Simulation summary

* NZr4, slab cut parallel to the (110) plane, about 11 Å thick, with Ti for the outermost Zr: DFT-PBEsol average nearest-neighbor distance ⟨d_NN⟩ 2.149 angstrom, thickness t measured between outermost atomic centres 9.393 angstrom, distance from a substituted site to the nearest host atom in the film 1.944 angstrom
* V2Te3, sheet: DFT-r2SCAN unit-cell parameter a 3.353 angstrom, b-axis lattice constant 19.71 angstrom, thickness t measured between outermost atomic centres 4.629 angstrom
* BMo (C2/c), platinum-for-molybdenum substitution (Pt(Mo)), 1 in 14: DFT-r2SCAN substitution energy E_sub 2.08 eV
* LaCoBN (P4/nmm), (100) surface, 16.6 Å film: HSEsol+SOC WF 2.84 eV
* α-Ga4GeO8, phosphorus-for-oxygen substitution (P(O)) (next to 1 Ga and 2 Ge), 1 in 24: DFT-r2SCAN calculated largest energy gap near the Fermi level 1.232 eV, calculated E_gap (HOMO-LUMO) 1.232 eV
* Ag4Pd3 (100) (Immm), 4.2 Å film: EAM (force field) surface energy γ 1.39 J m⁻²
* In3Rh2Sc3 (P-62m), silver-for-rhodium substitution (Ag(Rh)), 1 in 6: rev-vdW-DF2 (remark: doubtful: it includes the strain energy of another functional's geometry) substitution energy E_sub 0.94 eV
* Au13Cu3 (Amm2), neutral missing copper atom (v(Cu)) (next to 10 Au and 2 Cu), 32-atom cell, Cu-rich: DFT-r2SCAN ΔE_f 0.49 eV
* Ru2B3 (P63/mmc), Au substituting for Ru, 1 in 16: optB88-vdW near-Fermi-level density of states (DOS, window half-width ≈ 0.4 eV) 0.248 states/eV per atom
* Al2Pd5 (001) (C2/c), 7.1 Å film: r2SCAN+SOC near-Fermi-level density of states (DOS, window half-width ≈ 0.2 eV) 0.359 states/eV per atom
* AlMg2Pd (P63/mmc): v2-sregTM near-Fermi-level density of states (DOS, window half-width ≈ 0.2 eV) 0.319 states/eV per atom
* CCoCr2 (010) (Pnma), 9.7 Å film: DFT (LDA) net spin moment 0.24 μB per atom
* In2Al6P5As3 (P3m1), neutral P vacancy (site 1 of 5), 48-atom cell, from the pure elements: PET-OMat-S (machine-learned potential) ΔE_f 3.81 eV
* GaO3Y (C2/c), neutral missing oxygen atom (v(O)) (site 1 of 3), 40-atom cell: SOGGA calculated largest energy gap near the Fermi level 2.375 eV, calculated E_gap (HOMO-LUMO) 2.375 eV
* RbScCr2O8 (C2/m), neutral Cr interstitial, 36-atom cell: evGW@r2SCAN calculated E_gap (HOMO-LUMO) 2.688 eV
* CoIr3 (P-6m2): DFT-PBEsol V/N 13.3 A^3/atom
* ordered Mg0.8Cd0.2Te (R3m): SCAN CBM effective mass 0.17 m₀
* NaReF6 (Fm-3m), (001) surface, 4.2 Å film: DFT-r2SCAN surface energy γ 0.11 J m⁻²
* CdSiP2 (I-42d), Gd substituting for Cd, 1 in 8: DFT-r2SCAN (remark: doubtful) total spin magnetic moment of the cell 7.778 μB, maximum local spin moment 7.173 μB
* BaSiSr (100) (Pnma), 4.2 Å film: SG4 CBM depth below vacuum 1.89 eV
* Ni4Cu3 (I4/mmm), (100) surface, 6.2 Å film: DFT-r2SCAN surface energy γ 2.21 J m⁻²
* HgMgTe4Zn2 (R3m), neutral zinc antisite on the magnesium site (Zn(Mg)), 32-atom cell: DFT-r2SCAN mean outward displacement of first-shell atoms from the defect site -0.096 angstrom, largest displacement of a host atom 0.139 angstrom
* Ir4AgRh2 (Amm2): DFT (LDA) (remark: doubtful: it includes the strain energy of another functional's geometry) alloy formation enthalpy from the I4/mmm parent compounds Ir4Rh3 and Ir4Ag3 114.6 meV atom⁻¹
* Au6CoMnPd (Cm): DFT-r2SCAN near-Fermi-level density of states (DOS, window half-width ≈ 0.4 eV) 0.353 states/eV per atom, spin polarization ratio near the Fermi energy -20.87 %, shear modulus (VRH average) 32.83 GPa, Young's modulus (Voigt–Reuss–Hill average) 91.79 GPa, maximum local spin moment 4.377 μB, alloy formation enthalpy from the C2/m parent compounds Mn2PdAu6 and Co2PdAu6 2.902 meV atom⁻¹